RuAl(110) (clean surface), C atom (bonded to 3 H and C; one of 3 alike) of intact adsorbed (2,4-dimethylpentadienyl)(ethylcyclopentadienyl)ruthenium, surface coverage 1.00 nm⁻² | r²SCAN on r²SCAN+rVV10 geometries (remark: partly dissociated, with a bond stretched by over 18%) | C Bader charge (ground state): 0.07 e | q_Bader(C) with the core hole (hole charge included): -1.08 e | core-hole-induced increase in the adsorbate's Bader electron count (overestimates CT): 0.79 | initial-state ΔBE(C 1s) range across like atoms (max − min): 0.27 eV
H-terminated Si(100)-(2×1) (one H per dimer atom), F atom (in C5H3F6O2; bonded to C; one of 6 alike) of reacted hexafluoroacetylacetone (enol) (turned into C5H3F6O2 (with H from the slab, on Si)), surface coverage 0.85 nm⁻² | HSE06 ΔSCF on r²SCAN+rVV10 geometries (remark: not checked against measurements; other products may be lower) | shift in fluorine 1s binding energy from that of fluorine bonded to carbon in Hhfac vapor at 1.34 Å from the neighboring heavy atom: -1.87 eV